HSE06 gives selenium replacing nitrogen in AlN (charge 0, spin 1/2, about Cs symmetry, nucleus: N with 4 Al at 1.86 to 1.90 Å, 1.88 Å from the atom with the most spin, mean of 2 alike) an a_iso(¹⁴N) of 36.0 MHz, a ¹⁴N dipolar HFCC A_dip (A∥ = A_iso + 2A_dip) of 2.20 MHz, a ¹⁴N nuclear quadrupole coupling constant of -0.59 MHz, a η_EFG of 0.06, a N↑ − N↓ in the atom's Voronoi cell of 0.057 electrons and a net s-electron spin within the atom's projector augmented-wave sphere of 0.011 electrons.